[DFT-PBE] GeSiO4 in P21/c: unit cell dimension a = 5.169 Å, lattice constant b = 4.370 Å, unit cell dimension c = 5.168 Å, lattice parameter β (conventional cell) = 114.3 °
[PBE+D3(BJ)] Ag7In3 in P3m1: unit cell dimension a = 2.996 Å, unit cell dimension c = 24.63 Å
[PBE+D3(BJ)] MoSnS₄ in Pmmn: unit cell dimension a = 3.344 Å, lattice constant b = 11.52 Å, unit cell dimension c = 6.216 Å, calculated density = 4.756 g cm⁻³, avg. NN distance rNN = 2.446 Å, average interlayer distance d = 5.760 Å
[DFT-PBEsol] wolframite-type MoMnO₄, In_Mn center, on 1 of 4 sublattice sites (remark: not the ground state): unit cell dimension a = 4.720 Å, lattice constant b = 5.684 Å, unit cell dimension c = 4.976 Å, mean distance between the dopant and its 6 nearest neighbours = 2.147 Å, volumetric strain based on volume per atom = 2.332 %
[DFT-PBE] PtHfS₂Se₂ in Imm2, Ta_Hf center, on 1 of 4 sublattice sites: unit cell dimension a = 7.325 Å, lattice constant b = 7.506 Å, unit cell dimension c = 9.882 Å, mean distance between the dopant and its 6 nearest neighbours = 2.556 Å, volumetric strain based on volume per atom = -2.079 %
[DFT (r2SCAN)] ordered Sc₀.₆₂₅Al₀.₃₇₅N in P6̄m2, C_N center (site 1 of 5), doped with 4.17% carbon: unit cell dimension a = 3.600 Å, unit cell dimension c = 17.46 Å, mean distance between the dopant and its 5 nearest neighbours = 2.143 Å, volumetric strain based on volume per atom = 0.463 %
[DFT-PBEsol] ordered PdGe₀.₅Si₀.₅ in Pmn2₁: unit cell dimension a = 3.433 Å, lattice constant b = 5.731 Å, unit cell dimension c = 6.171 Å, calculated density = 8.576 g cm⁻³, avg. NN distance rNN = 2.466 Å, minimum distance between any two atoms = 2.425 Å
[DFT-PBE] AlGa₅SiAs₅ in R3, intermediate pair: unit cell dimension a = 6.977 Å, unit cell dimension c = 40.18 Å, minimum distance between the two silicon atoms = 6.669 Å